Calculations on Be on B's site in h-BN in P63/mmc (at the measured lattice, charge 0, spin 1/2, about C2v symmetry) with r2SCAN on HSE06 geometries yield a net unpaired spin on all boron atoms combined of -0.08 electrons, a net unpaired spin on all beryllium atoms combined of -0.01 electrons and a net unpaired spin on all nitrogen atoms combined of 1.09 electrons.